compound, symmetry, system, functional, Hill-averaged shear modulus GH [GPa], Young's modulus (Voigt–Reuss–Hill average) [GPa], Poisson's ratio (Hill), polycrystalline longitudinal sound velocity [km s⁻¹], transverse wave speed cT in a polycrystalline solid [km s⁻¹]
Sr₃NbN₃, Cmcm, on the lattice of Ca3NbN3, GGA-PBEsol, 47.49, 127.6, 0.343, 5.937, 2.900